First-principles data

- LiGaCr4O8 (space group F-43m): spin-polarised G0W0 from r2SCAN margin from the conduction edge up to the lowest empty d level by G0W0 from r2SCAN 0.00 eV
- MgVO2 (space group I41/amd), start: r²SCAN: spin-polarised G0W0 from r2SCAN margin from the conduction edge up to the lowest empty d level by G0W0 from r2SCAN 0.71 eV
- GaCrV2O6 (space group R3), start: r²SCAN: spin-polarised G0W0 from r2SCAN margin from the conduction edge up to the lowest empty d level by G0W0 from r2SCAN 0.00 eV
- CdMn3O4 (space group Pm-3m), start: r²SCAN: spin-polarised G0W0 from r2SCAN margin from the conduction edge up to the lowest empty d level by G0W0 from r2SCAN 2.93 eV
- LiSrLa3MnO8 (space group Amm2): spin-polarised G0W0 from r2SCAN margin from the conduction edge up to the lowest empty d level by G0W0 from r2SCAN 0.00 eV